DFT results

We ran r2SCAN+U+rVV10 on Mn3Sn5Br16 (Cm) and found that its E_f is -0.94 eV/atom.

When Sc4TiPt5 (P4/mmm) is calculated with r2SCAN, the E_f is -1.21 eV/atom.